HSE06 gives the (010) surface of K2S2O5 [P21/m] (12.3 Å film) a calculated electronic band gap of 4.6 eV.